| formula | space group | system | functional | remark | isotropic component of the ⁹¹Zr hyperfine tensor [MHz] |
|---|---|---|---|---|---|
| m-ZrO₂ | - | Cl-Y pair (Cl_O–Y_Zr), charge +1, spin 1/2, on the O site with 3 Zr at a mean 2.09 Å, about C1 symmetry, nucleus: Zr with 7 O at 2.04 to 2.28 Å, 2.21 Å from the atom with the most spin | PBEsol on HSE06 geometries | this charge is never the stable one; the isotropic part is numerically unsure by about 3 MHz; the isotropic part lacks core polarization | 3.72 |
| HfZrO4 | Pc | Al on Zr's site next to W on Hf's site, polar orthorhombic phase, Hf and Zr in alternate (001) planes, charge -2, spin 3/2, about C1 symmetry, nucleus: Zr with 7 O at 2.02 to 2.41 Å, 3.06 Å from the atom with the most spin | r2SCAN on HSE06 geometries | hardly checked against measurements for such a metal; the isotropic part is numerically unsure by about 3 MHz; the isotropic part lacks core polarization; in a test radical the isotropic part was over 25% off the all-electron value | 5.16 |